r²SCAN+rVV10 predicts that CsNaSe [P4/nmm] has a mass per unit volume of 3.97 g cm⁻³, a formation energy ΔE_cp relative to the most competing phases of -53 meV/atom and a cohesion energy of 2.88 eV per atom.
DFT-r2SCAN predicts that tetragonal intermetallic Mn5Ga2Sn [I4/mmm] has a mass per unit volume of 7.27 g cm⁻³, a formation energy ΔE_cp relative to the most competing phases of 9 meV/atom, a cohesion energy of 3.27 eV per atom and a total density of states (TDOS) at E_F of 0.54 per eV per atom.
r²SCAN+rVV10 predicts that rhombohedral ZnSnF6 (zinc hexafluorostannate) [R-3] has a mass per unit volume of 4.89 g cm⁻³, a formation energy ΔE_cp relative to the most competing phases of -73 meV/atom and a cohesion energy of 4.03 eV per atom.
DFT-r2SCAN predicts that monoclinic SnC6P2H18Cl4 [P21/c] has a mass per unit volume of 1.77 g cm⁻³, a formation energy ΔE_cp relative to the most competing phases of -4 meV/atom and a cohesion energy of 3.73 eV per atom.
r²SCAN+rVV10 predicts that YHg [Pm-3m] has a mass per unit volume of 9.60 g cm⁻³, a formation energy ΔE_cp relative to the most competing phases of -51 meV/atom, a cohesion energy of 3.16 eV per atom and a total density of states (TDOS) at E_F of 0.68 per eV per atom.
r²SCAN+rVV10 predicts that K2GeTe5 [I4/mcm] has a mass per unit volume of 4.90 g cm⁻³, a formation energy ΔE_cp relative to the most competing phases of -13 meV/atom and a cohesion energy of 2.89 eV per atom.
r²SCAN+rVV10 gives rhombohedral BiSb3S6 [R3m] a mass per unit volume of 5.13 g cm⁻³, a formation energy ΔE_cp relative to the most competing phases of 69 meV/atom and a cohesion energy of 3.22 eV per atom.
DFT-r2SCAN gives alpha-rhodium sesquioxide a mass per unit volume of 7.97 g cm⁻³, a formation energy ΔE_cp relative to the most competing phases of 7 meV/atom and a cohesion energy of 4.77 eV per atom. Experimentally, it has a density of 8.2 g/cm³ (hexagonal, 298 K).
r²SCAN+U gives Tl2Mn3F8 [C2/m] a mass per unit volume of 5.24 g cm⁻³ and a formation energy ΔE_cp relative to the most competing phases of 56 meV/atom.
r²SCAN+rVV10 predicts that monoclinic In24CrAs7Te24 [Cm] has a mass per unit volume of 5.72 g cm⁻³, a formation energy ΔE_cp relative to the most competing phases of 73 meV/atom, a cohesion energy of 3.00 eV per atom and a total density of states (TDOS) at E_F of 0.00 per eV per atom.
DFT-r2SCAN predicts that Zr2CdN [Cmcm] has a mass per unit volume of 7.54 g cm⁻³, a formation energy ΔE_cp relative to the most competing phases of -19 meV/atom, a cohesion energy of 5.40 eV per atom and a total density of states (TDOS) at E_F of 0.48 per eV per atom.
r²SCAN+U gives rhombohedral PbCo15(CO3)16 [R-3] a mass per unit volume of 4.40 g cm⁻³ and a formation energy ΔE_cp relative to the most competing phases of 16 meV/atom.
DFT-r2SCAN gives monoclinic Pb2(PO4)I [P21/c] a mass per unit volume of 6.52 g cm⁻³, a formation energy ΔE_cp relative to the most competing phases of -16 meV/atom and a cohesion energy of 4.55 eV per atom.
r²SCAN+rVV10 predicts that monoclinic Ag2ZnSiSe4 [Pc] has a mass per unit volume of 5.45 g cm⁻³, a formation energy ΔE_cp relative to the most competing phases of 12 meV/atom and a cohesion energy of 3.40 eV per atom.
r²SCAN+rVV10 gives monoclinic silver zinc gallium telluride (AgZnGaTe3) [Cm] a mass per unit volume of 5.86 g cm⁻³, a formation energy ΔE_cp relative to the most competing phases of 16 meV/atom and a cohesion energy of 2.91 eV per atom.
DFT-PBEsol gives tetragonal scandium hafnium nitride (ScHf4N4) [I4/m] a mass per unit volume of 11.87 g cm⁻³, a formation energy ΔE_cp relative to the most competing phases of 34 meV/atom and a total density of states (TDOS) at E_F of 0.33 per eV per atom.
DFT-r2SCAN predicts that orthorhombic intermetallic Ag6ZnSn [Pmm2] has a mass per unit volume of 9.78 g cm⁻³, a formation energy ΔE_cp relative to the most competing phases of 35 meV/atom, a cohesion energy of 2.72 eV per atom and a total density of states (TDOS) at E_F of 0.31 per eV per atom.
r²SCAN+rVV10 gives monoclinic GaSn16(BF4)7F28 [Cm] a mass per unit volume of 4.23 g cm⁻³, a formation energy ΔE_cp relative to the most competing phases of 13 meV/atom and a cohesion energy of 4.61 eV per atom.
DFT-r2SCAN gives hexagonal intermetallic KPt5 [P6/mmm] a mass per unit volume of 15.09 g cm⁻³, a cohesion energy of 5.00 eV per atom and a total density of states (TDOS) at E_F of 0.79 per eV per atom.
DFT-r2SCAN predicts that CuPdO2 [Pmna] has a mass per unit volume of 7.25 g cm⁻³, a formation energy ΔE_cp relative to the most competing phases of -33 meV/atom and a cohesion energy of 4.13 eV per atom.
r²SCAN+rVV10 predicts that orthorhombic LaGeBi [Cmcm] has a mass per unit volume of 8.22 g cm⁻³, a formation energy ΔE_cp relative to the most competing phases of 26 meV/atom, a cohesion energy of 4.46 eV per atom and a total density of states (TDOS) at E_F of 0.29 per eV per atom.
DFT-r2SCAN predicts that orthorhombic scandium palladium telluride (Sc7Pd2Te2) [Imm2] has a mass per unit volume of 5.25 g cm⁻³, a formation energy ΔE_cp relative to the most competing phases of 10 meV/atom, a cohesion energy of 4.57 eV per atom and a total density of states (TDOS) at E_F of 0.83 per eV per atom.
r²SCAN+U predicts that trigonal Ba3MnNb2O9 (barium manganese niobate) [P-3m1] has a mass per unit volume of 6.27 g cm⁻³ and a formation energy ΔE_cp relative to the most competing phases of -59 meV/atom. In the lab, it shows a density of 6.337 g/cm³ (perovskite, theoretical density from lattice constants).
r²SCAN+rVV10 gives monoclinic Ag2CdSiTe3Se [Cm] a mass per unit volume of 5.76 g cm⁻³, a formation energy ΔE_cp relative to the most competing phases of 41 meV/atom and a cohesion energy of 3.05 eV per atom.
DFT-PBEsol gives La36W5SbO72 [P-1] a mass per unit volume of 6.69 g cm⁻³, a formation energy ΔE_cp relative to the most competing phases of 6 meV/atom and a total density of states (TDOS) at E_F of 0.23 per eV per atom.
DFT-r2SCAN predicts that rhombohedral ZnInAsTe [R3m] has a mass per unit volume of 5.56 g cm⁻³, a formation energy ΔE_cp relative to the most competing phases of 10 meV/atom and a cohesion energy of 2.72 eV per atom.
DFT-r2SCAN gives Ni3Pt2Sn4 [P3m1] a mass per unit volume of 11.02 g cm⁻³, a formation energy ΔE_cp relative to the most competing phases of 39 meV/atom, a cohesion energy of 4.61 eV per atom and a total density of states (TDOS) at E_F of 0.43 per eV per atom.
r²SCAN+rVV10 predicts that Au2SiTeS2 [Fmmm] has a mass per unit volume of 5.43 g cm⁻³, a formation energy ΔE_cp relative to the most competing phases of 243 meV/atom and a cohesion energy of 3.68 eV per atom.
DFT-r2SCAN gives monoclinic silver hafnium titanium oxide (AgHf8Ti15O48) [Cm] a mass per unit volume of 6.04 g cm⁻³, a formation energy ΔE_cp relative to the most competing phases of 68 meV/atom and a cohesion energy of 6.90 eV per atom.
DFT-r2SCAN predicts that monoclinic Al2Ge2O7 [C2/c] has a mass per unit volume of 4.09 g cm⁻³, a formation energy ΔE_cp relative to the most competing phases of 33 meV/atom and a cohesion energy of 5.61 eV per atom.
DFT-r2SCAN gives orthorhombic Li2GeS3 (lithium metathiogermanate) [Cmc21] a mass per unit volume of 2.47 g cm⁻³, a formation energy ΔE_cp relative to the most competing phases of -20 meV/atom and a cohesion energy of 3.68 eV per atom.
r²SCAN+rVV10 predicts that rhombohedral calcium molybdenum oxide (Ca3MoO6) [R3] has a mass per unit volume of 3.95 g cm⁻³, a formation energy ΔE_cp relative to the most competing phases of 28 meV/atom and a cohesion energy of 5.94 eV per atom.